Calculated properties

| Formula | Space group | Functional | Remark | Formation energy [eV per atom] |
|---|---|---|---|---|
| In3 Mg1 Sr4 | R3̄m | DFT (LDA) | doubtful: it includes the strain energy of another functional's geometry | -0.45 |